DFT results

crystal  space group  case  method  result
F₈SiTh  Amm2, orthorhombic  -  r2SCAN+rVV10  magnetic moment per atom 0.00 μB per atom
Ti2Cd7B2  P-6m2  -  r2SCAN  volume 17.4 Å^3/atom
Cu2PdCl4  C2/m  -  r2SCAN+rVV10  magnetic moment per atom 0.00 μB per atom
NpO3  R-3m  -  r2SCAN  calculated band gap Eg 0.37 eV
SnTa₂O₆ (tin tantalum oxide)  C2/c, monoclinic  -  HSE06  calculated smallest direct gap 3.09 eV
Rb₂FeVO₅ (rubidium iron vanadium oxide)  P2₁2₁2₁, orthorhombic  -  r2SCAN  density 3.34 g/cm3; signed distance to the hull of all other phases (positive above) 16 meV per atom; energy of cohesion 5.01 eV per atom
CaCo2O4  Pmmn  -  a learned potential, at 300 K with vibrations, on a structure that the potential relaxed and DFT didn't  finite-temperature volume V at 300 K (MLIP, vibrations included) 10.70 Å^3/atom
PRh₆Si₃Zr  P-6m2, hexagonal  -  r2SCAN  elastic shear modulus 98 GPa; modulus of elasticity 259 GPa
intermetallic Zr₂Pt₅In₄  P3m1, trigonal  NM calculation  r2SCAN  calculated band gap Eg 0.00 eV
Bi₂Mn₂Te₅ (bismuth manganese telluride)  P-3m1, trigonal  -  r2SCAN+rVV10  formation energy from the elements -0.37 eV per atom
tetraphosphorus tetrasulfide (P₄S₄)  P2₁, monoclinic  -  r2SCAN+D4  calculated smallest direct gap 2.29 eV
Ag₂O₁₃S₄  C2, monoclinic  -  HSE06  calculated smallest direct gap 5.19 eV